Relaxed structures from a DFT study of an As vacancy near the interface of Al2O3 on As-terminated In0.5Ga0.5As(001)

They can include metastable forms and reference structures, such as a clean host or a free molecule. Learned potentials proposed many of the starting structures, and made any amorphous part.

A periodic cell (Al58As55Ga24H4In24O81, charge +1), relaxed in r2SCAN:
246
Lattice="11.849 0 0 0 11.7451 0 -0.5169 -0.4714 31.2563" pbc="T T T"
As 0.937 0.753 0.23
As 7.937 2.069 0.236
As 4.141 4.723 0.217
As 8.127 7.755 0.264
As 10.673 4.872 0.409
H 5.248 5.752 0.384
As 0.695 6.536 0.492
As 3.482 9.379 0.642
As 9.609 9.72 0.64
In 11.822 2.783 1.56
In 5.81 8.744 1.554
Ga 2.667 11.498 1.604
In 5.736 2.973 1.691
Ga 8.531 0.027 1.751
Ga 2.639 5.745 1.91
Ga 9.026 5.972 1.87
In 11.713 8.646 1.881
As 4.122 1.338 3.027
As 10.1 1.416 3.115
As 7.409 4.446 3.125
As 4.202 7.224 3.193
As 7.267 10.197 3.221
As 1.431 4.145 3.306
As 1.415 10.168 3.315
As 10.161 7.323 3.523
In 5.678 -0.046 4.646
Ga 8.714 2.864 4.585
Ga 2.869 2.764 4.683
In 5.739 5.757 4.7
Ga 2.832 8.676 4.684
In 11.61 11.661 4.677
In 11.742 5.679 4.782
Ga 8.675 8.789 4.775
As 1.441 1.343 6.148
As 7.345 1.396 6.095
As 4.189 4.245 6.182
As 10.046 4.268 6.177
As 1.478 7.22 6.181
As 7.311 7.266 6.182
As 4.153 10.19 6.162
As 10.059 10.222 6.22
Ga 2.79 -0.109 7.627
Ga 8.691 -0.045 7.616
In 11.698 2.827 7.62
Ga 2.82 5.745 7.615
Ga 8.701 5.794 7.613
In 11.69 8.695 7.618
In 5.792 2.813 7.651
In 5.75 8.748 7.663
As 4.179 1.345 9.123
As 10.076 1.378 9.094
As 1.432 4.323 9.104
As 7.355 4.33 9.113
As 4.156 7.223 9.092
As 10.069 7.249 9.108
As 1.43 10.18 9.098
As 7.363 10.227 9.125
In 11.67 -0.1 10.549
Ga 2.811 2.848 10.533
Ga 8.739 2.866 10.54
Ga 2.794 8.693 10.527
In 5.786 -0.083 10.637
In 5.738 5.781 10.581
In 11.65 5.764 10.576
Ga 8.731 8.755 10.582
As 1.405 1.42 11.993
As 1.363 7.305 12.013
As 7.338 7.268 12.025
As 4.193 10.102 12.02
As 7.421 1.437 12.079
As 10.097 4.247 12.071
As 4.158 4.281 12.069
As 10.117 10.218 12.094
Ga 2.78 -0.117 13.304
Ga 2.719 5.807 13.384
Ga 8.687 5.755 13.418
Ga 8.841 0.03 13.559
In -0.177 2.775 13.595
In 5.838 2.885 13.578
In 5.798 8.703 13.595
In -0.151 8.763 13.61
As 4.147 1.231 14.824
As 4.055 7.159 14.91
As 9.996 7.184 14.896
As 7.447 10.321 14.922
As 1.33 4.431 14.995
As 1.506 10.348 14.967
As 7.38 4.437 15.08
As 10.255 1.341 15.283
Ga 3.065 3.053 15.95
Ga 2.917 8.842 16.304
Ga 8.808 8.812 16.336
In 5.69 -0.172 16.443
Ga 8.772 2.957 16.512
In 5.571 5.767 16.541
In 11.509 5.844 16.556
In 0.066 -0.239 16.882
As 6.611 7.993 17.527
As 0.809 7.984 17.56
As 4.575 3.547 17.702
H 8.439 0.365 17.772
As 7.342 1.413 17.788
As 4.716 9.584 17.896
As 10.654 9.416 18.002
As 10.018 4.49 18.27
H 1.135 7.68 19.008
Al 1.02 0.407 19.463
Al 3.056 3.977 19.458
O 9.558 -0.259 19.735
O 1.414 4.636 19.701
O -0.06 1.835 19.78
Al -0.11 3.65 19.841
O 6.875 5.877 19.81
Al 6.918 7.83 19.926
Al 8.629 5.685 19.985
O 4.505 0.32 20.203
Al 7.415 1.749 20.23
O 6.927 9.602 20.193
O 8.753 7.462 20.397
Al 10.328 1.045 20.505
O 9.095 2.342 20.491
O 3.829 5.248 20.492
Al 8.299 10.662 20.542
Al 5.594 10.796 20.605
O 2.886 2.663 20.676
O 6.027 2.789 20.688
Al 4.466 1.884 20.809
Al 5.478 5.75 20.875
O 0.884 11.305 20.95
O 7.082 0.157 20.957
Al 2.119 5.837 21.014
O 5.464 7.514 21.098
O 2.608 7.514 21.402
O 11.188 3.745 21.563
O 8.756 4.936 21.61
O 0.377 6.328 21.577
Al 9.8 8.208 21.673
O 11.486 8.786 21.877
O 9.114 9.852 21.882
Al 9.319 3.287 22.013
Al 4.124 8.3 22.01
O 4.697 10.03 22
O 10.495 0.772 22.257
Al 0.564 10.305 22.311
O 6.231 5.102 22.388
Al 1.053 7.786 22.409
Al 6.151 3.303 22.46
O 2.013 4.74 22.461
O 4.436 2.55 22.556
O 7.76 2.498 22.596
Al 2.712 3.141 22.583
Al 0.208 4.917 22.602
Al 7.906 5.869 22.931
O 9.244 7.14 22.994
O 1.871 9.37 23.03
O 1.251 2.397 23.243
Al 11.408 1.867 23.307
Al 9.694 10.788 23.261
Al 4.771 10.94 23.588
O 10.068 2.991 23.663
O 4.084 7.695 23.707
O 5.879 0.691 23.793
O 11.39 10.729 23.783
O 8.442 0.003 24.001
Al 7.444 1.469 24.021
O 3.506 0.478 24.1
O 1.237 7.228 24.094
O 7.068 7.031 24.232
O 6.137 3.114 24.311
O 11.445 5.122 24.279
Al 4.606 1.913 24.426
O 8.298 4.827 24.38
O 6.105 9.941 24.358
O 9.025 9.422 24.528
O 3.214 3.275 24.598
Al 8.777 7.693 24.633
Al 2.55 8.534 24.559
Al 5.37 7.154 24.783
O 3.738 9.936 24.843
Al 9.949 4.283 24.891
O -0.021 1.413 24.98
Al 7.668 10.433 24.953
Al 6.675 4.596 25.117
Al 1.553 2.401 25.159
O 5.113 5.442 25.25
Al 0.84 5.974 25.326
Al -0.128 -0.274 25.365
Al 2.995 -0.318 25.661
O 7.888 1.64 25.81
Al 3.601 4.579 25.793
O 2.512 5.894 25.942
O 9.562 6.929 25.948
O 1.332 10.726 25.927
Al 5.285 9.81 25.99
O 0.99 3.722 26.185
O 2.442 1.294 26.259
O 4.925 1.951 26.255
O 5.304 8.053 26.318
O 2.211 8.422 26.317
O 9.857 3.435 26.435
O 10.32 0.025 26.451
Al 9.517 1.645 26.595
O 7.074 10.234 26.588
Al 6.541 2.3 26.764
O 6.813 4.064 26.762
O 0.301 6.649 26.889
O 4.391 11.089 26.866
Al 10.603 7.5 27.22
O 11.132 9.209 27.245
Al 1.121 9.534 27.337
O 3.494 3.83 27.446
Al 3.484 2.01 27.523
Al 2.145 6.963 27.467
Al 1.1 3.647 27.942
Al 10.605 10.787 27.956
Al 5.201 7.592 28.057
Al 9.685 3.688 28.288
O 3.826 6.508 28.263
Al 7.664 9.998 28.252
O 9.369 1.913 28.364
O 6.884 1.995 28.428
Al 6.748 4.816 28.359
O 6.582 6.552 28.436
O 8.373 8.445 28.372
O 0.437 11.096 28.372
O 1.824 2.108 28.585
Al 4.731 11.195 28.635
O 11.348 4.082 28.66
O 1.678 5.263 28.699
O 1.757 8.419 28.658
O 9.031 11.096 28.686
O 8.459 4.886 28.765
O 10.337 6.734 28.821
O 4.689 9.139 28.774
O 4.432 1.313 28.894
Al 3.603 4.868 28.972
O 6.527 11.154 29.011
Al 8.435 6.84 29.089
Al 7.991 0.785 29.199
O 5.407 4.067 29.216
O 2.949 11.015 29.162
Al 1.528 0.439 29.328
Al -0.092 5.705 29.345
Al 3.042 9.255 29.576
Al 5.651 2.324 29.696
H 9.509 9.454 30.466

A periodic cell (Al58As55Ga24H4In24O81, charge +1), relaxed in r2SCAN:
246
Lattice="11.849 0 0 0 11.7451 0 -0.5169 -0.4714 31.2563" pbc="T T T"
As 0.941 0.778 0.241
As 7.934 2.072 0.205
As 4.172 4.777 0.239
H 5.283 5.811 0.343
As 8.137 7.79 0.27
As 10.759 4.993 0.441
As 0.782 6.657 0.517
As 9.628 9.754 0.635
As 3.506 9.433 0.656
In 0.023 2.852 1.547
In 5.838 8.802 1.56
Ga 2.699 11.563 1.606
Ga 8.557 0.076 1.741
In 5.775 3.038 1.688
Ga 2.692 5.827 1.934
Ga 9.06 6.051 1.886
In 11.74 8.736 1.905
As 4.157 1.413 3.028
As 10.129 1.491 3.092
As 7.451 4.511 3.119
As 4.246 7.303 3.213
As 7.295 10.265 3.223
As 1.471 4.219 3.308
As 1.453 10.251 3.328
As 10.194 7.401 3.538
In 5.715 0.036 4.648
Ga 8.757 2.937 4.58
In 11.642 0.011 4.669
Ga 2.914 2.85 4.689
In 5.788 5.83 4.701
Ga 2.869 8.762 4.695
In -0.065 5.758 4.787
Ga 8.71 8.875 4.782
As 1.477 1.433 6.138
As 7.381 1.485 6.095
As 4.227 4.344 6.193
As 10.079 4.351 6.173
As 1.511 7.313 6.186
As 7.343 7.351 6.18
As 4.185 10.285 6.167
As 10.096 10.318 6.218
Ga 2.818 -0.007 7.627
Ga 8.731 0.052 7.618
In -0.098 2.927 7.609
Ga 2.86 5.86 7.631
Ga 8.733 5.883 7.606
In -0.119 8.801 7.623
In 5.838 2.914 7.656
In 5.784 8.838 7.658
As 4.193 1.465 9.108
As 10.138 1.479 9.081
As 1.466 4.434 9.099
As 7.397 4.434 9.124
As 4.186 7.353 9.116
As 10.092 7.351 9.088
As 1.465 10.29 9.112
As 7.393 10.322 9.113
Ga 2.856 2.987 10.542
Ga 8.818 2.973 10.525
In -0.134 0.018 10.569
In 5.789 0.015 10.594
In 5.763 5.888 10.587
In 11.668 5.873 10.556
Ga 2.83 8.833 10.572
Ga 8.756 8.846 10.569
As 7.443 1.536 11.978
As 1.445 1.563 12.001
As 1.387 7.391 12
As 7.364 7.38 12.027
As 4.178 4.419 12.088
As 10.147 4.369 12.089
As 4.214 10.28 12.073
As 10.144 10.309 12.075
Ga 2.882 0.158 13.383
Ga 2.697 5.912 13.443
Ga 8.719 5.875 13.427
Ga 8.775 0.099 13.459
In 5.928 3 13.498
In -0.056 2.967 13.628
In 5.822 8.826 13.591
In -0.108 8.853 13.579
As 4.282 1.537 14.882
As 4.046 7.335 14.882
As 10.037 7.292 14.912
As 7.46 10.415 14.943
As 1.57 10.491 14.938
As 10.101 1.55 15.097
As 1.484 4.492 15.135
As 7.376 4.571 15.065
In 11.387 11.376 16.31
In 5.697 -0.035 16.438
Ga 3.418 3.387 16.359
In 5.275 5.587 16.429
Ga 8.718 8.809 16.36
Ga 2.915 8.966 16.351
Ga 8.676 3.072 16.531
In 11.563 5.896 16.523
As 6.504 7.91 17.488
As 0.816 8.071 17.545
H 8.427 0.511 17.816
As 7.315 1.532 17.867
As 4.766 9.683 17.907
As 10.688 9.53 18.002
As 10.029 4.527 18.225
As 3.227 1.717 18.268
H 1.152 7.826 19.002
Al 2.859 3.651 19.529
O 1.351 4.539 19.747
O 6.873 5.778 19.743
O 9.544 11.409 19.729
O -0.011 1.816 19.831
Al -0.212 3.62 19.839
Al 6.879 7.744 19.887
Al 8.624 5.632 19.955
Al 1.597 1.041 20.187
O 6.905 9.5 20.228
Al 7.425 1.738 20.369
O 3.805 4.965 20.377
O 8.745 7.402 20.37
Al 10.393 0.938 20.473
O 9.161 2.264 20.477
Al 8.266 10.592 20.522
Al 5.547 10.692 20.639
O 4.359 0.197 20.661
O 5.961 2.758 20.674
Al 4.38 1.867 20.809
Al 5.456 5.583 20.776
O 7.042 0.084 20.894
O 2.549 2.398 21.041
Al 2.108 5.709 21.002
O 5.404 7.35 21.015
O 1.067 -0.282 21.16
O 2.624 7.371 21.384
O 11.144 3.722 21.579
O 8.723 4.876 21.582
O 0.361 6.267 21.567
Al 9.805 8.158 21.648
O -0.339 8.773 21.821
O 9.109 9.792 21.859
Al 9.323 3.24 21.981
Al 4.136 8.15 22.006
O 4.736 9.836 22.035
O 10.491 0.678 22.256
O 6.208 5.048 22.348
Al 0.618 10.284 22.331
Al 6.105 3.262 22.447
Al 1.056 7.725 22.372
O 7.712 2.396 22.469
O 1.993 4.678 22.494
O 4.399 2.601 22.567
Al 0.188 4.87 22.612
Al 2.647 3.079 22.801
Al 7.878 5.825 22.897
O 9.238 7.086 22.968
O 1.894 9.28 23.002
Al 9.7 10.741 23.223
Al 11.319 1.77 23.387
O 1.129 2.383 23.412
Al 4.752 10.87 23.549
O 5.857 0.645 23.742
O 9.985 2.913 23.663
O 4.066 7.588 23.716
O 11.393 10.661 23.789
O 8.435 -0.05 23.963
Al 7.43 1.414 23.974
O 3.49 0.419 24.095
O 1.207 7.175 24.072
O 7.051 6.982 24.204
O 6.176 3.041 24.291
O 11.418 5.056 24.286
Al 4.603 1.842 24.415
O 8.274 4.782 24.351
O 6.102 9.919 24.362
Al 2.546 8.457 24.549
O 9.021 9.368 24.509
O 3.176 3.203 24.641
Al 8.768 7.64 24.611
Al 5.363 7.082 24.786
O 3.725 9.866 24.831
Al 9.912 4.235 24.882
Al 7.676 10.39 24.951
O -0.175 1.332 25.09
Al 6.671 4.531 25.112
Al 1.44 2.316 25.262
O 5.103 5.366 25.251
Al 0.804 5.948 25.313
Al -0.188 11.352 25.4
Al 2.981 11.355 25.653
O 7.89 1.572 25.772
Al 3.584 4.52 25.812
O 2.468 5.813 25.936
O 9.543 6.869 25.932
O 1.311 10.657 25.929
Al 5.286 9.756 25.976
O 4.916 1.898 26.237
O 2.412 1.212 26.275
O 0.923 3.639 26.26
O 5.303 7.994 26.312
O 2.193 8.347 26.31
O 9.824 3.383 26.419
O 10.238 -0.123 26.462
Al 9.537 1.563 26.548
O 7.077 10.179 26.587
Al 6.545 2.229 26.734
O 6.813 3.998 26.754
O 0.276 6.598 26.878
O 4.384 11.028 26.853
Al 10.576 7.428 27.223
O 11.121 9.133 27.259
Al 1.108 9.464 27.339
Al 3.465 1.953 27.524
O 3.483 3.77 27.454
Al 2.106 6.891 27.472
Al 1.055 3.588 28.003
Al 5.177 7.527 28.05
Al 10.574 10.697 27.982
O 3.8 6.439 28.245
O 9.365 1.834 28.322
Al 9.653 3.616 28.256
Al 7.646 9.934 28.256
O 6.877 1.919 28.399
Al 6.73 4.748 28.357
O 6.559 6.486 28.446
O 8.359 8.379 28.358
O 0.405 11.038 28.378
O 1.814 2.052 28.6
Al 4.715 11.134 28.623
O 11.299 4.006 28.704
O 1.639 5.195 28.733
O 1.748 8.358 28.66
O 9.012 11.019 28.73
O 8.437 4.809 28.778
O 10.307 6.666 28.826
O 4.669 9.074 28.768
O 4.421 1.251 28.883
Al 3.578 4.81 28.981
O 6.507 11.09 29.01
Al 8.413 6.784 29.097
O 2.924 10.958 29.133
Al 7.988 0.726 29.183
O 5.392 3.993 29.209
Al 1.507 0.382 29.323
Al -0.167 5.621 29.432
Al 3.027 9.206 29.573
Al 5.653 2.254 29.671
H 9.545 9.464 30.464

A periodic cell (Al58As55Ga24H4In24O81, charge +2, net moment 1 μB), relaxed in r2SCAN:
246
Lattice="11.849 0 0 0 11.7451 0 -0.5169 -0.4714 31.2563" pbc="T T T"
As 0.911 0.739 0.246
As 7.95 2.067 0.245
As 4.155 4.746 0.246
As 8.123 7.769 0.269
As 10.708 4.931 0.438
H 5.269 5.772 0.387
As 0.734 6.593 0.534
As 9.615 9.729 0.643
As 3.476 9.384 0.659
In -0.014 2.806 1.553
In 5.813 8.767 1.558
Ga 2.666 11.512 1.61
In 5.75 2.986 1.706
Ga 8.545 0.04 1.758
Ga 2.661 5.779 1.94
Ga 9.031 6.004 1.882
In 11.714 8.687 1.912
As 4.125 1.356 3.025
As 10.112 1.444 3.109
As 7.424 4.468 3.124
As 4.223 7.255 3.208
As 7.274 10.22 3.22
As 1.443 4.165 3.305
As 1.428 10.197 3.333
As 10.164 7.35 3.536
In 5.687 -0.019 4.641
Ga 8.729 2.889 4.58
In 11.62 -0.045 4.675
Ga 2.88 2.79 4.681
In 5.76 5.782 4.7
Ga 2.846 8.705 4.691
In 11.754 5.703 4.776
Ga 8.681 8.823 4.777
As 1.451 1.378 6.144
As 7.354 1.427 6.085
As 4.2 4.277 6.172
As 10.055 4.299 6.17
As 1.487 7.248 6.174
As 7.321 7.299 6.178
As 4.165 10.224 6.161
As 10.069 10.261 6.211
Ga 2.798 -0.072 7.614
Ga 8.702 -0.007 7.603
In 5.805 2.851 7.635
In 11.711 2.864 7.609
Ga 2.835 5.78 7.602
Ga 8.714 5.83 7.598
In 11.702 8.733 7.598
In 5.761 8.781 7.654
As 4.182 1.392 9.1
As 10.086 1.419 9.08
As 1.445 4.364 9.088
As 7.364 4.372 9.096
As 4.166 7.26 9.082
As 10.078 7.292 9.086
As 1.439 10.218 9.083
As 7.376 10.264 9.109
In -0.169 -0.06 10.526
Ga 2.824 2.896 10.512
Ga 8.751 2.914 10.513
In 11.661 5.812 10.542
Ga 2.806 8.736 10.505
In 5.788 -0.039 10.593
In 5.752 5.821 10.566
Ga 8.744 8.792 10.557
As 1.416 1.465 11.966
As 7.41 1.488 12.031
As 10.106 4.307 12.041
As 1.375 7.344 11.988
As 7.354 7.313 12.009
As 4.206 10.151 11.989
As 4.166 4.328 12.057
As 10.129 10.255 12.071
Ga 2.807 -0.058 13.265
Ga 8.708 5.808 13.399
Ga 2.728 5.856 13.365
Ga 8.808 0.063 13.482
In -0.152 2.85 13.543
In 5.848 2.93 13.552
In -0.136 8.798 13.58
In 5.812 8.76 13.558
As 4.171 1.267 14.804
As 4.058 7.239 14.872
As 10.017 7.236 14.897
As 1.546 10.393 14.93
As 7.46 10.368 14.901
As 1.343 4.477 14.981
As 7.39 4.492 15.047
As 10.177 1.447 15.175
Ga 3.1 3.105 15.902
Ga 2.945 8.899 16.305
Ga 8.818 8.866 16.323
In 5.713 -0.127 16.431
Ga 8.733 3.014 16.509
In 5.597 5.862 16.465
In 11.528 5.888 16.549
In -0.159 -0.243 16.615
As 0.846 8.032 17.543
As 6.646 8.041 17.524
As 4.623 3.666 17.623
H 8.458 0.412 17.772
As 7.352 1.45 17.806
As 4.753 9.63 17.895
As 10.715 9.487 18.011
As 10.021 4.518 18.252
H 1.176 7.751 18.994
Al 3.019 3.936 19.322
O 9.588 -0.288 19.739
O 1.412 4.606 19.714
O 0.005 1.881 19.817
O 6.875 5.861 19.791
Al -0.15 3.688 19.85
Al 6.918 7.802 19.923
Al 1.54 0.926 19.962
Al 8.63 5.673 19.975
O 2.77 2.306 20.144
O 6.943 9.563 20.225
O 4.475 0.241 20.291
Al 7.432 1.73 20.266
O 8.774 7.443 20.385
Al 10.399 1.013 20.478
O 9.131 2.302 20.501
O 3.812 5.087 20.504
Al 8.321 10.635 20.537
Al 5.615 10.751 20.641
O 5.981 2.717 20.685
Al 4.398 1.849 20.757
Al 5.457 5.698 20.836
O 7.101 0.125 20.95
Al 2.127 5.773 21.013
O 5.433 7.464 21.061
O 1.138 -0.204 21.198
O 2.631 7.448 21.39
O 11.169 3.767 21.58
O 8.738 4.917 21.598
O 0.371 6.33 21.563
Al 9.842 8.188 21.656
O -0.31 8.835 21.817
O 9.134 9.818 21.874
Al 9.312 3.273 22.009
Al 4.129 8.259 22.015
O 4.724 9.974 22.029
O 10.537 0.742 22.249
Al 0.64 10.349 22.339
O 4.24 2.636 22.417
Al 6.075 3.276 22.432
O 6.205 5.072 22.36
Al 1.077 7.796 22.364
O 1.969 4.731 22.494
O 7.725 2.5 22.569
Al 0.157 4.95 22.617
Al 7.886 5.851 22.916
Al 2.699 3.267 23.014
O 9.27 7.111 22.98
O 1.928 9.347 23.005
Al 9.71 10.75 23.25
Al 11.384 1.836 23.354
O 1.226 2.41 23.398
Al 4.762 10.924 23.589
O 5.847 0.723 23.69
O 10.047 2.974 23.671
O 4.086 7.66 23.716
O 11.4 10.68 23.792
O 8.449 -0.023 23.977
Al 7.443 1.431 23.97
O 1.216 7.248 24.063
O 3.513 0.465 24.152
O 7.066 7.037 24.189
O 6.037 3.108 24.266
O 11.424 5.12 24.305
O 8.256 4.8 24.374
O 6.118 9.999 24.388
Al 4.62 1.861 24.507
O 9.038 9.399 24.524
Al 8.786 7.669 24.615
Al 2.56 8.517 24.561
O 3.253 3.269 24.716
Al 5.383 7.142 24.788
Al 9.916 4.278 24.906
O 3.745 9.91 24.854
O -0.109 1.337 25.034
Al 7.703 10.42 24.982
Al 6.64 4.544 25.116
Al 1.438 2.299 25.309
O 5.108 5.441 25.289
Al 0.784 6.059 25.314
Al -0.175 -0.368 25.397
Al 2.996 -0.367 25.7
O 7.867 1.618 25.77
Al 3.608 4.598 25.893
O 2.433 5.835 25.943
O 9.552 6.894 25.937
O 1.324 10.681 25.93
Al 5.309 9.799 26.008
O 2.439 1.236 26.319
O 4.937 1.896 26.295
O 0.925 3.611 26.297
O 5.323 8.04 26.32
O 2.204 8.373 26.317
O 9.825 3.409 26.435
O 10.259 -0.054 26.463
Al 9.51 1.605 26.574
O 7.101 10.209 26.611
Al 6.553 2.247 26.793
O 6.79 4.014 26.761
O 0.262 6.662 26.891
O 4.397 11.051 26.891
Al 10.549 7.483 27.251
O 11.118 9.185 27.257
Al 1.109 9.49 27.346
O 3.498 3.798 27.496
Al 2.097 6.916 27.493
Al 3.473 1.978 27.586
Al 1.064 3.605 28.032
Al 10.594 10.753 27.99
Al 5.181 7.556 28.056
O 3.808 6.457 28.235
O 9.363 1.862 28.343
Al 9.664 3.643 28.287
O 8.404 8.392 28.343
Al 7.675 9.948 28.278
O 6.891 1.943 28.448
Al 6.733 4.782 28.361
O 6.566 6.52 28.442
O 0.431 11.073 28.373
O 1.834 2.077 28.645
O 11.31 4.033 28.723
O 1.641 5.24 28.731
O 1.747 8.386 28.666
O 9.031 11.046 28.739
Al 4.731 11.153 28.665
O 8.441 4.842 28.77
O 10.316 6.69 28.844
O 4.673 9.094 28.787
O 4.442 1.273 28.93
Al 3.593 4.843 29.017
O 6.528 11.097 29.034
Al 8.422 6.802 29.111
Al 7.993 0.736 29.227
O 5.411 4.027 29.235
O 2.94 10.981 29.17
Al 1.518 0.398 29.359
Al -0.15 5.655 29.431
Al 3.028 9.223 29.59
Al 5.665 2.29 29.723
H 9.539 9.444 30.474

A periodic cell (Al58As55Ga24H4In24O81, charge +2, net moment 1 μB), relaxed in r2SCAN:
246
Lattice="11.849 0 0 0 11.7451 0 -0.5169 -0.4714 31.2563" pbc="T T T"
As 7.938 2.058 0.205
As 4.154 4.745 0.23
As 0.921 0.747 0.268
H 5.25 5.795 0.341
As 8.164 7.756 0.276
As 10.748 4.976 0.437
As 0.764 6.644 0.502
As 9.629 9.741 0.628
As 3.991 9.95 0.639
In 0.005 2.845 1.559
Ga 8.574 0.07 1.746
In 5.793 3.037 1.687
In 6.006 8.703 1.698
Ga 2.661 11.714 1.752
Ga 2.653 5.77 1.907
Ga 9.078 6.028 1.908
In 11.716 8.71 1.913
As 4.195 1.453 3.094
As 10.134 1.482 3.102
As 7.461 4.504 3.119
As 4.185 7.311 3.15
As 1.462 4.196 3.32
As 1.47 10.208 3.314
As 7.366 10.275 3.286
As 10.205 7.38 3.559
Ga 8.764 2.926 4.606
In 5.734 0.017 4.692
In 11.668 0.006 4.675
Ga 2.918 2.865 4.732
In 5.804 5.858 4.674
Ga 2.88 8.761 4.729
In -0.057 5.739 4.813
Ga 8.758 8.867 4.838
As 7.402 1.471 6.11
As 1.498 1.417 6.157
As 10.094 4.327 6.189
As 4.254 4.361 6.174
As 1.533 7.286 6.192
As 7.36 7.344 6.189
As 4.21 10.256 6.187
As 10.149 10.308 6.24
Ga 8.759 0.032 7.64
In -0.097 2.894 7.648
Ga 2.882 5.828 7.644
Ga 8.751 5.86 7.63
Ga 2.843 -0.032 7.652
In 5.847 2.907 7.66
In -0.088 8.771 7.652
In 5.811 8.816 7.701
As 4.237 1.43 9.119
As 10.138 1.447 9.114
As 1.491 4.399 9.11
As 7.411 4.404 9.125
As 4.216 7.295 9.112
As 10.126 7.319 9.107
As 1.495 10.258 9.117
As 7.432 10.304 9.133
In -0.119 -0.031 10.582
In 5.852 0.004 10.646
Ga 2.86 2.916 10.55
Ga 8.798 2.941 10.56
In -0.139 5.844 10.594
In 5.799 5.852 10.608
Ga 2.858 8.769 10.551
Ga 8.805 8.833 10.602
As 1.462 1.49 12.013
As 7.413 7.341 12.025
As 1.411 7.398 12.024
As 4.26 10.183 12.017
As 7.495 1.501 12.089
As 4.209 4.349 12.072
As 10.165 4.317 12.075
As 10.182 10.287 12.12
Ga 2.827 -0.069 13.325
Ga 8.764 5.831 13.426
Ga 2.764 5.883 13.379
Ga 8.934 0.123 13.605
In -0.151 2.817 13.626
In 5.899 2.949 13.572
In 5.882 8.793 13.587
In -0.077 8.86 13.666
As 4.216 1.286 14.806
As 4.122 7.251 14.864
As 10.065 7.259 14.918
As 7.531 10.386 14.931
As 1.375 4.497 14.973
As 1.559 10.455 15.03
As 7.446 4.5 15.054
As 10.367 1.355 15.349
Ga 3.134 3.127 15.89
Ga 2.981 8.894 16.291
In 5.744 -0.128 16.429
Ga 8.932 8.921 16.374
Ga 8.83 2.983 16.458
In 5.648 5.873 16.473
In 11.567 5.898 16.569
In 0.41 -0.109 17.193
As 6.702 8.051 17.51
As 4.626 3.699 17.63
As 0.903 8.02 17.563
H 8.454 0.425 17.767
As 7.364 1.48 17.758
As 4.793 9.623 17.889
As 10.787 9.496 18.048
As 10.007 4.528 18.239
H 1.268 7.704 18.999
Al 2.969 3.906 19.297
O 1.368 4.584 19.72
O 9.546 11.438 19.721
Al 1.425 0.865 19.769
O -0.079 1.895 19.844
O 6.831 5.828 19.776
Al -0.204 3.684 19.853
Al 6.883 7.769 19.907
O 2.709 2.25 20.045
Al 8.591 5.65 19.951
Al 7.366 1.703 20.201
O 6.909 9.519 20.241
O 4.421 0.197 20.269
O 8.726 7.411 20.387
Al 10.335 1.003 20.463
O 9.058 2.28 20.498
O 3.762 5.042 20.511
Al 8.277 10.608 20.508
Al 5.564 10.706 20.588
Al 4.317 1.806 20.713
O 5.915 2.674 20.668
Al 5.41 5.662 20.814
O 7.05 0.099 20.898
Al 2.083 5.739 21.011
O 5.387 7.426 21.046
O 1.073 -0.231 21.09
O 2.589 7.413 21.394
O 11.107 3.752 21.589
O 8.684 4.896 21.58
O 0.327 6.313 21.563
Al 9.807 8.172 21.631
O -0.344 8.817 21.801
O 9.101 9.804 21.854
Al 9.245 3.256 21.994
Al 4.091 8.226 21.998
O 4.682 9.94 22.008
O 10.461 0.711 22.245
O 6.153 5.041 22.349
Al 0.622 10.339 22.268
O 4.167 2.587 22.391
Al 6.013 3.24 22.404
Al 1.035 7.78 22.354
O 1.904 4.693 22.498
O 7.668 2.491 22.576
Al 0.096 4.937 22.606
Al 7.839 5.836 22.886
Al 2.635 3.221 22.994
O 9.241 7.084 22.962
O 1.89 9.335 22.988
Al 9.7 10.783 23.181
Al 11.322 1.816 23.338
O 1.174 2.349 23.404
Al 4.724 10.893 23.557
O 5.803 0.692 23.677
O 9.987 2.951 23.661
O 4.041 7.64 23.709
O 11.388 10.681 23.747
Al 7.404 1.392 23.938
O 8.413 -0.055 23.953
O 3.468 0.428 24.138
O 1.171 7.242 24.067
O 5.959 3.089 24.248
O 7.028 7.024 24.168
O 11.378 5.101 24.302
O 8.204 4.786 24.354
O 6.081 9.967 24.366
Al 4.57 1.831 24.475
Al 2.517 8.499 24.549
O 9.024 9.37 24.513
Al 8.76 7.646 24.59
O 3.196 3.236 24.699
Al 5.348 7.126 24.766
O 3.707 9.881 24.848
Al 9.86 4.265 24.878
Al 7.679 10.378 24.944
O -0.204 1.33 25.046
Al 6.585 4.521 25.077
Al 1.38 2.268 25.297
O 5.062 5.428 25.277
Al 0.743 6.036 25.299
Al -0.218 11.348 25.361
O 7.842 1.598 25.733
Al 2.953 11.347 25.681
Al 3.565 4.569 25.859
O 2.39 5.807 25.935
O 9.512 6.868 25.927
O 1.273 10.655 25.931
Al 5.277 9.778 25.982
O 2.387 1.202 26.305
O 4.895 1.855 26.274
O 0.882 3.58 26.292
O 5.293 8.019 26.308
O 2.169 8.352 26.33
O 10.219 -0.11 26.443
O 9.785 3.393 26.407
Al 9.503 1.574 26.509
O 7.069 10.193 26.584
Al 6.519 2.219 26.743
O 6.747 3.988 26.727
O 0.231 6.629 26.89
O 4.353 11.013 26.886
Al 10.518 7.447 27.232
O 11.088 9.144 27.272
Al 1.07 9.462 27.348
O 3.466 3.769 27.469
Al 2.061 6.879 27.48
Al 3.441 1.951 27.551
Al 1.02 3.571 28.021
Al 5.151 7.516 28.03
Al 10.554 10.721 27.969
Al 9.623 3.609 28.235
O 3.769 6.428 28.228
Al 7.633 9.928 28.25
O 9.336 1.825 28.292
Al 6.697 4.738 28.331
O 8.341 8.367 28.344
O 6.856 1.914 28.405
O 6.531 6.477 28.436
O 0.385 11.044 28.391
O 1.8 2.049 28.634
Al 4.699 11.136 28.647
O 11.263 3.995 28.711
O 1.604 5.195 28.728
O 1.713 8.35 28.695
O 8.996 11.014 28.728
O 8.402 4.798 28.756
O 10.266 6.656 28.827
O 4.638 9.04 28.791
O 4.399 1.244 28.913
Al 3.555 4.804 28.988
O 6.488 11.074 29.014
Al 8.376 6.766 29.073
Al 7.975 0.722 29.176
O 5.375 3.989 29.212
O 2.9 10.944 29.16
Al 1.485 0.378 29.345
Al -0.205 5.615 29.42
Al 3.005 9.189 29.559
Al 5.639 2.254 29.683
H 9.546 9.432 30.454
